Within r²SCAN+rVV10, Cd on B's site in h-BN (space group P63/mmc) (remark: this charge state isn't settled) is found to have a d_min(Cd–N), q = +1 of 2.17 Å, an off-center displacement of Cd (charge state +1) of 1.36 Å, a d_min(Cd–N), q = 0 of 2.07 Å, an off-center displacement of Cd (charge state 0) of 1.29 Å, a d_min(Cd–N), q = -1 of 2.07 Å and an off-center displacement of Cd (charge state -1) of 1.23 Å. Cd on In's site in InAl7N8 (space group Cm) (an ordered alloy) was studied in HSE06, where its d_min(Cd–N), q = +1 equals 2.07 Å, its off-center displacement of Cd (charge state +1) equals 0.08 Å, its d_min(Cd–N), q = 0 equals 2.11 Å, its off-center displacement of Cd (charge state 0) equals 0.05 Å, its d_min(Cd–N), q = -1 equals 2.14 Å and its off-center displacement of Cd (charge state -1) equals 0.03 Å.